Computed values

r²SCAN on HSE06 geometries gives C on Si's site next to a vacancy of Si in 3C-SiC (F-43m) (3C polytype, charge -1, spin 3/2, about Cs symmetry, nucleus: Si with 4 C at 1.83 to 1.94 Å, 3.51 Å from the atom with the most spin, mean of 2 alike) (remark: the isotropic part lacks core polarization) a ²⁹Si isotropic hyperfine coupling constant of 8.15 MHz and a ²⁹Si anisotropic hyperfine parameter b (with A∥ = a + 2b) of -0.20 MHz.